Simulation summary

| formula | case | method | remark | result |
|---|---|---|---|---|
| amorphous Si2N2O surface with 1.7 NH2/nm², 3.4 OH/nm² and 3.4 NH/nm² | etch step (*N)(*O)2Si(NH2) + HF(g) + NH3(g) → (*N)(*O)2SiF + NH3(g) + NH3(g) (HF replacing NH2, with NH3 as the proton's relay), Si center, neighbors before reaction O (1.63 Å), O (1.64 Å), N (1.71 Å) and N (1.72 Å), scission of the 1.71 Å bond, 1.18 nm² cell | r2SCAN+rVV10 | its edge-sharing tetrahedra may be unusually reactive; one patch of a glass that a learned potential made; one site of one small amorphous model; the surface is metastable, as it has a lower form | length of the newly formed Si–F bond in the product 1.59 Å |
| non-crystalline SiO2 with 4.1 F atoms per square nanometre | etch step (*O)2SiF2 + F(g) → (*O)SiF3 + *O• (F• breaking the Si-O back bond, from the Si side; once the site has reacted with 1 HF), Si site, starting bonds (Å): F 1.56, F 1.57, O 1.60, O 1.60, cell 1.45 nm² | r2SCAN+rVV10 | one patch of a glass that a learned potential made; one site of one small amorphous model; the surface is metastable, as it has a lower form | length of the newly formed Si-F bond in the product 1.56 Å |